- reaction Mo(C6H6)2* + O* → Mo(C6H6)* + cyclo[CH(O)CHCHCHCHCH]* on Mo(110) precovered with 9.1 O per nm², 1.75 nm² cell: harmonic transition-state theory on RPBE//rev-vdW-DF2 (remark: the barrier may be far too high, as the path may not begin at the reactant's lowest pose; a lower path, on which other bonds change too, may exist; DFT didn't follow the whole path; may be too fast, as any rise to the separated fragments isn't counted) common logarithm of the rate constant of the forward reaction in s⁻¹ per site, at 200 °C and unit coverages -5.3, common logarithm of the rate constant of the forward reaction in s⁻¹ per site, at 300 °C and unit coverages -2.2, common logarithm of the rate constant of the forward reaction in s⁻¹ per site, at 400 °C and unit coverages 0.0
- bond scission of adsorbed HCHO that gives CH2* and O* on iridium (211): harmonic transition-state theory on RPBE//rev-vdW-DF2 log10(k_f/s⁻¹) at 200 °C 4.2, log10(k_f/s⁻¹) at 300 °C 5.8, log10(k_f/s⁻¹) at 400 °C 7.0, common logarithm of the rate constant of the back reaction in s⁻¹ per site, at 300 °C and unit coverages -0.5, log10 of the reactive uptake coefficient per gas-surface collision at T = 300 °C -1.3
- elementary step *SiN → *N + *Si on Ru(0001): harmonic transition-state theory on RPBE//rev-vdW-DF2 log10(k_f/s⁻¹) at 200 °C 9.0, log10(k_f/s⁻¹) at 300 °C 9.6, log10(k_f/s⁻¹) at 400 °C 10.0, common logarithm of the rate constant of the back reaction in s⁻¹ per site, at 300 °C and unit coverages 5.5
- elementary step cyclo[C(CHCH)CCHCHCH]* + O* -> cyclo[C(CHC)CCHCHCH]* + OH* on the Rh(211) surface: harmonic transition-state theory on optB88-vdW//rev-vdW-DF2 (remark: the same calculation in rev-vdW-DF2 missed its lab check on barriers) common logarithm of the rate constant of the forward reaction in s⁻¹ per site, at 200 °C and unit coverages 3.8, common logarithm of the rate constant of the forward reaction in s⁻¹ per site, at 300 °C and unit coverages 5.4, common logarithm of the rate constant of the forward reaction in s⁻¹ per site, at 400 °C and unit coverages 6.5, common logarithm of the rate constant of the back reaction in s⁻¹ per site, at 300 °C and unit coverages 4.0